Simulation summary

According to PBEsol ΔSCF on r2SCAN+rVV10 geometries, a Fe atom (in C4FeO4; bonded to 4 C, and to O of the surface) of the adsorbed product of the step Fe(CO)5 → Fe(CO)4* + CO on (0001)-oriented α-Al$_2$O$_3$ with its surface hydroxylated to 15.3 bridging OH per nm² (adsorbed at a surface density of 0.73 × 10¹⁴ per cm²) (remark: its lab check passed, but had no case like this; its calibration, in a metal, may not carry over; the product may have lower forms; less sure, as electrons probably drifted into a level that the hole pulls down; less sure for a transition metal in a compound) has an E$_B$(Fe 2p3/2) (adsorbate-free surface E$_{vac}$ = 0, calibrated to one experimental line) of 713.48 eV.